Simulation summary

reduced-density amorphous InGaZnO₄ (ρ = 5.53 g cm⁻³), O atom (bonded to 3 Ga; 2.73 Å from the defect) at an O vacancy holding two H (charge +2; as one H on metal and a hydroxyl; the missing O was bonded to 1 In and 2 Ga; nearest metals Ga at 1.7 Å, In at 2.2 Å, Ga at 2.5 Å, Zn at 3.0 Å and Ga at 3.5 Å)
functional: r2SCAN
remark: not checked against measurements; a learned potential made the glass; without the cell's charged background, about 0.2 eV higher per unit of positive charge; with the core hole its sign may differ
initial-state O 1s binding-energy shift (relative to its element's mean in the defect-free film): 0.81 eV
initial-state O 1s binding-energy shift (relative to the same atom without the defect): 0.06 eV

α-cristobalite SiO₂(101) with single silanols (one OH per surface Si) at 4.9 per nm², reaction O-HfCl(OH)2* + H2O → O-Hf(OH)3* + HCl (co-reactant's ligand exchange; following O-H* + HfCl4 → O-HfCl3* + HCl and then O-HfCl3* + H2O → O-HfCl2(OH)* + HCl and then O-HfCl2(OH)* + H2O → O-HfCl(OH)2* + HCl; the grafted Hf is bonded to one O and one OH of the surface), surface supercell of 1.63 nm²
functional: rev-vdW-DF2//r2SCAN+rVV10
remark: not checked against measurements
adsorption energy before reaction (negative if bound): -0.68 eV
reaction energy (from the separated reactants to the separated products): 0.35 eV
reaction energy (from the separated reactants to the adsorbed products, before desorption): -0.02 eV
desorption energy of the gaseous product: 0.37 eV